Relaxed structures from a DFT study of atomic H adsorbed on Al-terminated Al3Ta(110) precovered with 6.5 I per nm²

They can include metastable forms and reference structures, such as a clean host or a free molecule. Learned potentials proposed many of the starting structures, and made any amorphous part.

A slab (Al66I9Ta18), relaxed in rev-vdW-DF2 with the first 48 atoms held:
93
Lattice="10.8783 0 0 -2.7196 12.8247 0 0 0 25" pbc="T T F"
Al 1.36 2.138 6
Al 4.079 2.138 6
Al 6.799 2.138 6
Al 9.518 2.138 6
Al -1.36 6.412 6
Al 1.36 6.412 6
Al 4.079 6.412 6
Al 6.799 6.412 6
Al -1.36 10.687 6
Al 1.36 10.687 6
Al 4.079 10.687 6
Al 6.799 10.687 6
Al 0 0 7.36
Ta 2.72 0 7.36
Al 5.439 0 7.36
Ta 8.159 0 7.36
Ta 0 4.275 7.36
Al 2.72 4.275 7.36
Ta 5.439 4.275 7.36
Al 8.159 4.275 7.36
Al 0 8.55 7.36
Ta 2.72 8.55 7.36
Al 5.439 8.55 7.36
Ta 8.159 8.55 7.36
Al 1.36 2.138 8.72
Al 4.079 2.138 8.72
Al 6.799 2.138 8.72
Al 9.518 2.138 8.72
Al -1.36 6.412 8.72
Al 1.36 6.412 8.72
Al 4.079 6.412 8.72
Al 6.799 6.412 8.72
Al -1.36 10.687 8.72
Al 1.36 10.687 8.72
Al 4.079 10.687 8.72
Al 6.799 10.687 8.72
Ta 0 0 10.079
Al 2.72 0 10.079
Ta 5.439 0 10.079
Al 8.159 0 10.079
Al 0 4.275 10.079
Ta 2.72 4.275 10.079
Al 5.439 4.275 10.079
Ta 8.159 4.275 10.079
Ta 0 8.55 10.079
Al 2.72 8.55 10.079
Ta 5.439 8.55 10.079
Al 8.159 8.55 10.079
Al 1.372 2.145 11.431
Al 4.077 2.141 11.448
Al 6.791 2.128 11.416
Al 9.532 2.132 11.447
Al 1.347 6.418 11.447
Al 4.088 6.422 11.414
Al 6.801 6.409 11.448
Al 9.506 6.404 11.431
Al -1.36 10.687 11.383
Al 1.362 10.702 11.406
Al 6.797 10.672 11.406
Al 4.08 10.687 11.464
Ta 8.167 0.006 12.705
Ta 0.001 4.275 12.712
Ta 5.44 4.275 12.698
Ta 2.714 8.543 12.704
Ta 2.733 0.059 12.888
Ta 8.147 8.491 12.888
Al 5.466 0.018 12.996
Al -0.003 0.062 12.984
Al 8.161 4.228 12.964
Al 2.719 4.321 12.963
Al 0.005 8.487 12.985
Al 5.414 8.531 12.995
Al 1.457 10.571 14.024
Al -1.358 10.687 13.991
Al 6.703 10.803 14.023
Al 6.839 2.147 14.121
Al 4.04 6.401 14.118
Al 9.515 2.139 14.213
Al 1.314 2.252 14.176
Al -1.312 6.297 14.175
Al 1.365 6.411 14.215
Al 4.129 2.293 14.258
Al 6.752 6.256 14.261
Al 4.08 10.687 14.263
I 8.004 9.382 15.948
I 0.161 11.994 15.949
I 2.447 3.134 16.443
I 8.445 5.415 16.445
I 9.943 1.218 16.637
I 5.989 1.816 16.573
I 4.905 6.734 16.567
I 0.952 7.33 16.642
I 4.084 10.686 16.849

A slab (Al66I9Ta18), relaxed in rev-vdW-DF2 with the first 48 atoms held:
93
Lattice="10.8783 0 0 -2.7196 12.8247 0 0 0 25" pbc="T T F"
Al 1.36 2.138 6
Al 4.079 2.138 6
Al 6.799 2.138 6
Al 9.518 2.138 6
Al -1.36 6.412 6
Al 1.36 6.412 6
Al 4.079 6.412 6
Al 6.799 6.412 6
Al -1.36 10.687 6
Al 1.36 10.687 6
Al 4.079 10.687 6
Al 6.799 10.687 6
Al 0 0 7.36
Ta 2.72 0 7.36
Al 5.439 0 7.36
Ta 8.159 0 7.36
Ta 0 4.275 7.36
Al 2.72 4.275 7.36
Ta 5.439 4.275 7.36
Al 8.159 4.275 7.36
Al 0 8.55 7.36
Ta 2.72 8.55 7.36
Al 5.439 8.55 7.36
Ta 8.159 8.55 7.36
Al 1.36 2.138 8.72
Al 4.079 2.138 8.72
Al 6.799 2.138 8.72
Al 9.518 2.138 8.72
Al -1.36 6.412 8.72
Al 1.36 6.412 8.72
Al 4.079 6.412 8.72
Al 6.799 6.412 8.72
Al -1.36 10.687 8.72
Al 1.36 10.687 8.72
Al 4.079 10.687 8.72
Al 6.799 10.687 8.72
Ta 0 0 10.079
Al 2.72 0 10.079
Ta 5.439 0 10.079
Al 8.159 0 10.079
Al 0 4.275 10.079
Ta 2.72 4.275 10.079
Al 5.439 4.275 10.079
Ta 8.159 4.275 10.079
Ta 0 8.55 10.079
Al 2.72 8.55 10.079
Ta 5.439 8.55 10.079
Al 8.159 8.55 10.079
Al 1.372 2.145 11.431
Al 4.077 2.14 11.448
Al 6.79 2.128 11.415
Al 9.532 2.132 11.447
Al 1.347 6.418 11.447
Al 4.088 6.422 11.414
Al 6.801 6.409 11.448
Al 9.506 6.405 11.431
Al -1.36 10.687 11.384
Al 1.362 10.702 11.405
Al 6.796 10.672 11.406
Al 4.079 10.687 11.465
Ta 8.166 0.006 12.705
Ta 0 4.275 12.712
Ta 5.439 4.275 12.697
Ta 2.712 8.544 12.705
Ta 2.732 0.059 12.888
Ta 8.146 8.491 12.888
Al 5.465 0.019 12.995
Al -0.004 0.063 12.986
Al 8.16 4.229 12.964
Al 2.718 4.32 12.964
Al 0.004 8.488 12.985
Al 5.413 8.531 12.995
Al 1.456 10.572 14.023
Al -1.359 10.688 13.992
Al 6.702 10.803 14.023
Al 6.84 2.15 14.118
Al 4.039 6.401 14.117
Al 9.514 2.14 14.216
Al 1.313 2.253 14.174
Al -1.313 6.297 14.176
Al 1.364 6.411 14.214
Al 4.129 2.294 14.259
Al 6.749 6.254 14.26
Al 4.079 10.687 14.263
I 0.159 11.996 15.949
I 8 9.385 15.95
I 2.438 3.135 16.443
I 8.438 5.415 16.444
I 9.93 1.224 16.643
I 5.98 1.818 16.569
I 4.899 6.735 16.568
I 0.943 7.331 16.639
I 4.078 10.689 16.849

A slab (Al66I9Ta18), relaxed in rev-vdW-DF2 with the first 48 atoms held:
93
Lattice="10.8783 0 0 -2.7196 12.8247 0 0 0 25" pbc="T T F"
Al 1.36 2.138 6
Al 4.079 2.138 6
Al 6.799 2.138 6
Al 9.518 2.138 6
Al -1.36 6.412 6
Al 1.36 6.412 6
Al 4.079 6.412 6
Al 6.799 6.412 6
Al -1.36 10.687 6
Al 1.36 10.687 6
Al 4.079 10.687 6
Al 6.799 10.687 6
Al 0 0 7.36
Ta 2.72 0 7.36
Al 5.439 0 7.36
Ta 8.159 0 7.36
Ta 0 4.275 7.36
Al 2.72 4.275 7.36
Ta 5.439 4.275 7.36
Al 8.159 4.275 7.36
Al 0 8.55 7.36
Ta 2.72 8.55 7.36
Al 5.439 8.55 7.36
Ta 8.159 8.55 7.36
Al 1.36 2.138 8.72
Al 4.079 2.138 8.72
Al 6.799 2.138 8.72
Al 9.518 2.138 8.72
Al -1.36 6.412 8.72
Al 1.36 6.412 8.72
Al 4.079 6.412 8.72
Al 6.799 6.412 8.72
Al -1.36 10.687 8.72
Al 1.36 10.687 8.72
Al 4.079 10.687 8.72
Al 6.799 10.687 8.72
Ta 0 0 10.079
Al 2.72 0 10.079
Ta 5.439 0 10.079
Al 8.159 0 10.079
Al 0 4.275 10.079
Ta 2.72 4.275 10.079
Al 5.439 4.275 10.079
Ta 8.159 4.275 10.079
Ta 0 8.55 10.079
Al 2.72 8.55 10.079
Ta 5.439 8.55 10.079
Al 8.159 8.55 10.079
Al 1.373 2.147 11.412
Al 6.786 2.13 11.425
Al 1.367 6.405 11.407
Al 4.082 6.397 11.412
Al 6.801 6.399 11.408
Al -1.38 10.711 11.423
Al 1.346 10.682 11.44
Al 4.092 10.676 11.411
Al 4.083 2.142 11.456
Al 9.515 2.143 11.454
Al -1.35 6.425 11.465
Al 6.798 10.698 11.451
Ta 2.712 0.012 12.71
Ta 0.016 4.278 12.708
Ta 2.718 8.559 12.717
Ta 8.151 8.595 12.727
Ta 5.435 12.806 12.718
Ta 5.449 4.245 12.892
Al 10.867 0.022 12.988
Al 2.719 4.256 12.973
Al 8.195 4.267 12.998
Al -0.005 8.565 13.044
Al 5.431 8.591 12.96
Al 2.707 12.779 12.962
Al 6.893 6.552 14.025
Al 6.86 2.044 14.124
Al 1.321 2.134 14.103
Al 1.28 6.372 14.076
Al 4.016 6.487 14.102
Al -1.341 10.703 14.143
Al 4.056 10.71 14.128
Al 9.527 2.153 14.234
Al 1.345 10.708 14.223
Al 4.063 2.008 14.282
Al -1.348 6.407 14.252
Al 6.785 10.724 14.276
I 5.844 4.99 15.909
I 5.853 1.172 16.422
I 2.457 6.601 16.444
I 8.425 11.539 16.428
I 2.363 2.59 16.495
I 5.039 9.88 16.462
I 9.389 2.576 16.786
I 9.355 6.886 16.796
I 1.194 10.502 16.797

A slab (Al66I9Ta18), relaxed in rev-vdW-DF2 with the first 48 atoms held:
93
Lattice="10.8783 0 0 -2.7196 12.8247 0 0 0 25" pbc="T T F"
Al 1.36 2.138 6
Al 4.079 2.138 6
Al 6.799 2.138 6
Al 9.518 2.138 6
Al -1.36 6.412 6
Al 1.36 6.412 6
Al 4.079 6.412 6
Al 6.799 6.412 6
Al -1.36 10.687 6
Al 1.36 10.687 6
Al 4.079 10.687 6
Al 6.799 10.687 6
Al 0 0 7.36
Ta 2.72 0 7.36
Al 5.439 0 7.36
Ta 8.159 0 7.36
Ta 0 4.275 7.36
Al 2.72 4.275 7.36
Ta 5.439 4.275 7.36
Al 8.159 4.275 7.36
Al 0 8.55 7.36
Ta 2.72 8.55 7.36
Al 5.439 8.55 7.36
Ta 8.159 8.55 7.36
Al 1.36 2.138 8.72
Al 4.079 2.138 8.72
Al 6.799 2.138 8.72
Al 9.518 2.138 8.72
Al -1.36 6.412 8.72
Al 1.36 6.412 8.72
Al 4.079 6.412 8.72
Al 6.799 6.412 8.72
Al -1.36 10.687 8.72
Al 1.36 10.687 8.72
Al 4.079 10.687 8.72
Al 6.799 10.687 8.72
Ta 0 0 10.079
Al 2.72 0 10.079
Ta 5.439 0 10.079
Al 8.159 0 10.079
Al 0 4.275 10.079
Ta 2.72 4.275 10.079
Al 5.439 4.275 10.079
Ta 8.159 4.275 10.079
Ta 0 8.55 10.079
Al 2.72 8.55 10.079
Ta 5.439 8.55 10.079
Al 8.159 8.55 10.079
Al 4.073 2.148 11.439
Al 6.797 2.138 11.445
Al 9.521 2.145 11.405
Al 1.358 2.15 11.41
Al -1.358 6.411 11.445
Al 1.367 6.402 11.439
Al 4.081 6.4 11.409
Al 6.797 6.405 11.405
Al -1.365 10.694 11.416
Al 4.085 10.681 11.416
Al 6.799 10.687 11.438
Al 1.36 10.688 11.452
Ta 2.727 8.557 12.697
Ta 8.161 8.593 12.719
Ta -0.007 12.818 12.697
Ta 5.437 12.782 12.719
Ta 0 4.283 12.861
Ta 5.439 4.267 12.861
Al 5.444 8.594 12.916
Al 8.155 12.781 12.916
Al 2.72 4.275 12.998
Al 8.159 4.275 13.001
Al 0.01 8.583 13.041
Al 2.71 12.791 13.041
Al 1.459 1.995 14.049
Al 9.399 1.986 14.022
Al 3.98 6.555 14.048
Al 6.919 6.564 14.022
Al -1.334 10.706 14.14
Al 4.054 10.668 14.141
Al 4.09 2.068 14.194
Al 6.786 2.063 14.207
Al -1.346 6.486 14.205
Al 1.349 6.482 14.195
Al 1.36 10.687 14.243
Al 6.8 10.687 14.284
I -0.068 3.343 15.831
I 5.505 5.209 15.832
I 5.135 9.773 16.436
I -2.41 11.598 16.437
I 3.448 2.12 16.723
I 1.988 6.434 16.726
I 7.309 1.853 16.759
I 9.007 6.698 16.757
I 1.365 10.692 16.821

A slab (Al66HI9Ta18), relaxed in rev-vdW-DF2 with the first 48 atoms held:
94
Lattice="10.8783 0 0 -2.7196 12.8247 0 0 0 25" pbc="T T F"
Al 1.36 2.138 6
Al 4.079 2.138 6
Al 6.799 2.138 6
Al 9.518 2.138 6
Al -1.36 6.412 6
Al 1.36 6.412 6
Al 4.079 6.412 6
Al 6.799 6.412 6
Al -1.36 10.687 6
Al 1.36 10.687 6
Al 4.079 10.687 6
Al 6.799 10.687 6
Al 0 0 7.36
Ta 2.72 0 7.36
Al 5.439 0 7.36
Ta 8.159 0 7.36
Ta 0 4.275 7.36
Al 2.72 4.275 7.36
Ta 5.439 4.275 7.36
Al 8.159 4.275 7.36
Al 0 8.55 7.36
Ta 2.72 8.55 7.36
Al 5.439 8.55 7.36
Ta 8.159 8.55 7.36
Al 1.36 2.138 8.72
Al 4.079 2.138 8.72
Al 6.799 2.138 8.72
Al 9.518 2.138 8.72
Al -1.36 6.412 8.72
Al 1.36 6.412 8.72
Al 4.079 6.412 8.72
Al 6.799 6.412 8.72
Al -1.36 10.687 8.72
Al 1.36 10.687 8.72
Al 4.079 10.687 8.72
Al 6.799 10.687 8.72
Ta 0 0 10.079
Al 2.72 0 10.079
Ta 5.439 0 10.079
Al 8.159 0 10.079
Al 0 4.275 10.079
Ta 2.72 4.275 10.079
Al 5.439 4.275 10.079
Ta 8.159 4.275 10.079
Ta 0 8.55 10.079
Al 2.72 8.55 10.079
Ta 5.439 8.55 10.079
Al 8.159 8.55 10.079
Al 1.366 2.149 11.405
Al 6.783 2.129 11.425
Al -1.359 6.43 11.404
Al 4.076 6.399 11.406
Al 6.797 6.412 11.381
Al 1.35 10.677 11.404
Al 4.093 10.683 11.449
Al 6.815 10.698 11.431
Al 4.078 2.128 11.469
Al 9.507 2.142 11.453
Al 1.358 6.415 11.462
Al -1.361 10.69 11.453
Ta 8.163 0.002 12.709
Ta -0.02 4.279 12.698
Ta 2.726 8.557 12.701
Ta 2.726 0.004 12.765
Ta 5.417 4.217 12.896
Ta 8.17 8.609 12.89
Al 2.75 12.76 12.924
Al -0.012 0.053 12.976
Al 8.154 4.214 12.989
Al 2.684 4.279 12.982
Al 0.023 8.557 12.983
Al 5.432 8.613 12.991
Al -1.274 6.301 14.023
Al 6.79 6.415 13.987
Al 3.976 6.53 14.026
Al 1.244 2.202 14.083
Al 1.426 10.666 14.09
Al 6.829 2.02 14.153
Al 9.489 2.143 14.23
Al 4.082 10.675 14.227
Al 6.752 10.801 14.164
Al 4.021 2.001 14.276
Al 1.352 6.418 14.259
Al -1.322 10.821 14.273
H 3.015 0.301 14.539
I 5.282 5.106 15.951
I 8.303 7.719 15.951
I 5.722 1.107 16.417
I 7.835 11.71 16.439
I 2.222 2.519 16.495
I 0.469 10.354 16.513
I 9.134 3.033 16.677
I 4.433 9.798 16.677
I 1.344 6.433 16.849

A slab (Al66HI9Ta18), relaxed in rev-vdW-DF2 with the first 48 atoms held:
94
Lattice="10.8783 0 0 -2.7196 12.8247 0 0 0 25" pbc="T T F"
Al 1.36 2.138 6
Al 4.079 2.138 6
Al 6.799 2.138 6
Al 9.518 2.138 6
Al -1.36 6.412 6
Al 1.36 6.412 6
Al 4.079 6.412 6
Al 6.799 6.412 6
Al -1.36 10.687 6
Al 1.36 10.687 6
Al 4.079 10.687 6
Al 6.799 10.687 6
Al 0 0 7.36
Ta 2.72 0 7.36
Al 5.439 0 7.36
Ta 8.159 0 7.36
Ta 0 4.275 7.36
Al 2.72 4.275 7.36
Ta 5.439 4.275 7.36
Al 8.159 4.275 7.36
Al 0 8.55 7.36
Ta 2.72 8.55 7.36
Al 5.439 8.55 7.36
Ta 8.159 8.55 7.36
Al 1.36 2.138 8.72
Al 4.079 2.138 8.72
Al 6.799 2.138 8.72
Al 9.518 2.138 8.72
Al -1.36 6.412 8.72
Al 1.36 6.412 8.72
Al 4.079 6.412 8.72
Al 6.799 6.412 8.72
Al -1.36 10.687 8.72
Al 1.36 10.687 8.72
Al 4.079 10.687 8.72
Al 6.799 10.687 8.72
Ta 0 0 10.079
Al 2.72 0 10.079
Ta 5.439 0 10.079
Al 8.159 0 10.079
Al 0 4.275 10.079
Ta 2.72 4.275 10.079
Al 5.439 4.275 10.079
Ta 8.159 4.275 10.079
Ta 0 8.55 10.079
Al 2.72 8.55 10.079
Ta 5.439 8.55 10.079
Al 8.159 8.55 10.079
Al 1.359 2.14 11.447
Al 4.081 2.147 11.404
Al 6.799 2.153 11.406
Al 9.514 2.151 11.44
Al -1.358 6.401 11.406
Al 1.357 6.397 11.402
Al 4.08 6.405 11.446
Al 6.804 6.403 11.442
Al -1.351 10.682 11.413
Al 4.072 10.695 11.414
Al 1.363 10.685 11.452
Al 6.797 10.688 11.457
Ta 8.16 0.004 12.69
Ta 8.165 8.554 12.695
Ta 0 12.788 12.718
Ta 2.719 8.597 12.772
Ta 0.004 4.271 12.859
Ta 5.439 4.282 12.859
Al -0.013 8.584 12.896
Al 2.723 12.798 12.896
Al 2.722 4.268 13
Al 8.161 4.275 12.997
Al 5.464 8.57 13.036
Al 8.151 12.796 13.05
Al 3.958 1.987 14.022
Al 6.91 1.998 14.043
Al 1.482 6.546 14.03
Al 9.41 6.55 14.04
Al -1.4 10.661 14.127
Al 4.177 10.758 14.107
Al 1.349 2.062 14.213
Al 9.537 2.07 14.198
Al 4.101 6.478 14.214
Al 6.788 6.475 14.201
Al 6.822 10.675 14.252
Al 1.3 10.771 14.293
H 2.611 9.293 14.479
I 5.386 3.329 15.828
I 0.054 5.217 15.831
I -0.328 9.762 16.428
I 3.015 11.553 16.383
I 8.899 2.119 16.733
I 7.415 6.44 16.735
I 1.873 1.886 16.771
I 3.556 6.619 16.766
I 6.766 10.678 16.836

A slab (Al66HI9Ta18), relaxed in rev-vdW-DF2 with the first 48 atoms held:
94
Lattice="10.8783 0 0 -2.7196 12.8247 0 0 0 25" pbc="T T F"
Al 1.36 2.138 6
Al 4.079 2.138 6
Al 6.799 2.138 6
Al 9.518 2.138 6
Al -1.36 6.412 6
Al 1.36 6.412 6
Al 4.079 6.412 6
Al 6.799 6.412 6
Al -1.36 10.687 6
Al 1.36 10.687 6
Al 4.079 10.687 6
Al 6.799 10.687 6
Al 0 0 7.36
Ta 2.72 0 7.36
Al 5.439 0 7.36
Ta 8.159 0 7.36
Ta 0 4.275 7.36
Al 2.72 4.275 7.36
Ta 5.439 4.275 7.36
Al 8.159 4.275 7.36
Al 0 8.55 7.36
Ta 2.72 8.55 7.36
Al 5.439 8.55 7.36
Ta 8.159 8.55 7.36
Al 1.36 2.138 8.72
Al 4.079 2.138 8.72
Al 6.799 2.138 8.72
Al 9.518 2.138 8.72
Al -1.36 6.412 8.72
Al 1.36 6.412 8.72
Al 4.079 6.412 8.72
Al 6.799 6.412 8.72
Al -1.36 10.687 8.72
Al 1.36 10.687 8.72
Al 4.079 10.687 8.72
Al 6.799 10.687 8.72
Ta 0 0 10.079
Al 2.72 0 10.079
Ta 5.439 0 10.079
Al 8.159 0 10.079
Al 0 4.275 10.079
Ta 2.72 4.275 10.079
Al 5.439 4.275 10.079
Ta 8.159 4.275 10.079
Ta 0 8.55 10.079
Al 2.72 8.55 10.079
Ta 5.439 8.55 10.079
Al 8.159 8.55 10.079
Al 4.089 2.127 11.419
Al 9.508 2.148 11.416
Al -1.356 6.428 11.397
Al 4.072 6.397 11.406
Al 6.8 6.418 11.379
Al -1.359 10.684 11.449
Al 1.349 10.676 11.409
Al 4.089 10.683 11.438
Al 6.816 10.698 11.429
Al 1.361 2.142 11.455
Al 6.792 2.127 11.465
Al 1.36 6.415 11.464
Ta -0.007 4.282 12.7
Ta 2.721 8.565 12.698
Ta 0.001 12.811 12.695
Ta 8.155 0.013 12.782
Ta 5.428 4.223 12.887
Al 8.159 4.242 12.946
Ta 8.168 8.601 12.88
Al 2.705 12.764 12.935
Al 0.022 0.037 12.972
Al 2.688 4.253 13.027
Al 0.025 8.566 12.987
Al 5.429 8.607 12.983
Al -1.256 6.308 14.008
Al 6.769 6.413 13.988
Al 3.977 6.538 14.016
Al 4.029 2.012 14.125
Al 9.633 2.191 14.092
Al 1.392 10.694 14.109
Al 1.387 2.118 14.249
Al 4.057 10.655 14.207
Al 6.755 10.776 14.165
Al 6.815 2.057 14.27
Al 1.365 6.416 14.265
Al -1.32 10.828 14.267
H 7.993 0.513 14.545
I 8.268 7.668 15.944
I 5.18 5.083 15.957
I 5.249 1.146 16.394
I 8.611 2.906 16.423
I 7.802 11.617 16.446
I 0.453 10.299 16.534
I 4.385 9.879 16.678
I 1.596 2.297 16.827
I 1.301 6.378 16.851

A slab (Al66HI9Ta18), relaxed in rev-vdW-DF2 with the first 48 atoms held:
94
Lattice="10.8783 0 0 -2.7196 12.8247 0 0 0 25" pbc="T T F"
Al 1.36 2.138 6
Al 4.079 2.138 6
Al 6.799 2.138 6
Al 9.518 2.138 6
Al -1.36 6.412 6
Al 1.36 6.412 6
Al 4.079 6.412 6
Al 6.799 6.412 6
Al -1.36 10.687 6
Al 1.36 10.687 6
Al 4.079 10.687 6
Al 6.799 10.687 6
Al 0 0 7.36
Ta 2.72 0 7.36
Al 5.439 0 7.36
Ta 8.159 0 7.36
Ta 0 4.275 7.36
Al 2.72 4.275 7.36
Ta 5.439 4.275 7.36
Al 8.159 4.275 7.36
Al 0 8.55 7.36
Ta 2.72 8.55 7.36
Al 5.439 8.55 7.36
Ta 8.159 8.55 7.36
Al 1.36 2.138 8.72
Al 4.079 2.138 8.72
Al 6.799 2.138 8.72
Al 9.518 2.138 8.72
Al -1.36 6.412 8.72
Al 1.36 6.412 8.72
Al 4.079 6.412 8.72
Al 6.799 6.412 8.72
Al -1.36 10.687 8.72
Al 1.36 10.687 8.72
Al 4.079 10.687 8.72
Al 6.799 10.687 8.72
Ta 0 0 10.079
Al 2.72 0 10.079
Ta 5.439 0 10.079
Al 8.159 0 10.079
Al 0 4.275 10.079
Ta 2.72 4.275 10.079
Al 5.439 4.275 10.079
Ta 8.159 4.275 10.079
Ta 0 8.55 10.079
Al 2.72 8.55 10.079
Ta 5.439 8.55 10.079
Al 8.159 8.55 10.079
Al 1.341 2.14 11.405
Al 4.084 2.132 11.433
Al 6.83 2.117 11.414
Al 1.359 6.418 11.419
Al 4.08 6.417 11.42
Al 6.808 6.416 11.422
Al 9.515 6.415 11.428
Al -1.375 10.707 11.398
Al 1.349 10.705 11.396
Al 4.063 10.689 11.44
Al 6.782 10.684 11.421
Al 9.51 2.111 11.61
Ta 5.458 4.287 12.719
Ta 8.149 8.533 12.723
Ta 2.714 8.552 12.692
Ta 5.389 12.745 12.78
Ta 2.677 0.016 12.866
Ta 0.007 4.335 12.856
Al -0.002 8.554 12.879
Al 8.113 12.79 12.941
Al 2.758 4.288 13.021
Al 8.155 4.285 12.956
Al 5.422 8.533 12.97
Al 2.695 12.822 12.995
Al 6.685 2.209 14.046
Al -1.492 10.555 14.03
Al 1.466 10.552 14.027
Al 1.33 2.172 14.083
Al 4.064 6.431 14.13
Al 1.421 6.528 14.105
Al 4.041 2.188 14.163
Al 6.771 6.41 14.169
Al 9.459 6.568 14.167
Al 4.079 10.641 14.203
Al 6.765 10.602 14.18
H 0.27 4.836 14.607
Al 9.896 3.416 15.164
I 8.544 0.985 15.507
I -0.013 11.89 15.826
I 0.271 7.27 16.422
I 5.226 6.806 16.531
I 4.922 2.1 16.651
I 7.378 10.536 16.738
I 1.034 2.476 16.798
I 3.514 10.666 16.759
I 8.401 4.595 16.917

A slab (Al66I9Ta18), relaxed in rev-vdW-DF2 with the first 48 atoms held:
93
Lattice="10.8783 0 0 -2.7196 12.8247 0 0 0 25" pbc="T T F"
Al 1.36 2.138 6
Al 4.079 2.138 6
Al 6.799 2.138 6
Al 9.518 2.138 6
Al -1.36 6.412 6
Al 1.36 6.412 6
Al 4.079 6.412 6
Al 6.799 6.412 6
Al -1.36 10.687 6
Al 1.36 10.687 6
Al 4.079 10.687 6
Al 6.799 10.687 6
Al 0 0 7.36
Ta 2.72 0 7.36
Al 5.439 0 7.36
Ta 8.159 0 7.36
Ta 0 4.275 7.36
Al 2.72 4.275 7.36
Ta 5.439 4.275 7.36
Al 8.159 4.275 7.36
Al 0 8.55 7.36
Ta 2.72 8.55 7.36
Al 5.439 8.55 7.36
Ta 8.159 8.55 7.36
Al 1.36 2.138 8.72
Al 4.079 2.138 8.72
Al 6.799 2.138 8.72
Al 9.518 2.138 8.72
Al -1.36 6.412 8.72
Al 1.36 6.412 8.72
Al 4.079 6.412 8.72
Al 6.799 6.412 8.72
Al -1.36 10.687 8.72
Al 1.36 10.687 8.72
Al 4.079 10.687 8.72
Al 6.799 10.687 8.72
Ta 0 0 10.079
Al 2.72 0 10.079
Ta 5.439 0 10.079
Al 8.159 0 10.079
Al 0 4.275 10.079
Ta 2.72 4.275 10.079
Al 5.439 4.275 10.079
Ta 8.159 4.275 10.079
Ta 0 8.55 10.079
Al 2.72 8.55 10.079
Ta 5.439 8.55 10.079
Al 8.159 8.55 10.079
Al 1.34 2.144 11.407
Al 4.085 2.132 11.42
Al 6.832 2.116 11.421
Al -1.36 6.411 11.424
Al 1.359 6.424 11.424
Al 4.081 6.417 11.418
Al 6.811 6.411 11.422
Al -1.371 10.703 11.402
Al 1.348 10.702 11.4
Al 4.065 10.688 11.443
Al 6.786 10.682 11.424
Al 9.516 2.119 11.616
Ta 5.455 4.285 12.727
Ta 2.719 8.548 12.697
Ta 8.165 8.515 12.734
Ta 0.009 4.337 12.759
Ta 5.394 12.747 12.778
Ta 2.674 0.021 12.871
Al 8.163 4.258 12.935
Al 0.01 8.527 12.909
Al 8.118 12.786 12.943
Al 2.738 4.327 13.047
Al 5.431 8.534 12.97
Al 2.698 12.821 12.987
Al -1.484 10.548 14.04
Al 1.466 10.548 14.035
Al 1.294 2.224 14.078
Al 4.014 2.204 14.123
Al 6.694 2.196 14.084
Al 4.061 6.448 14.127
Al 1.394 6.466 14.148
Al 6.801 6.407 14.165
Al -1.347 6.472 14.157
Al 4.087 10.646 14.207
Al 6.77 10.603 14.185
Al 10.051 3.655 15.182
I 8.674 1.065 15.459
I -0.005 11.917 15.828
I 5.239 6.796 16.517
I 0.43 7.301 16.502
I 5.066 2.073 16.563
I 7.396 10.54 16.735
I 1.139 2.584 16.821
I 3.528 10.68 16.757
I 8.452 4.664 16.948
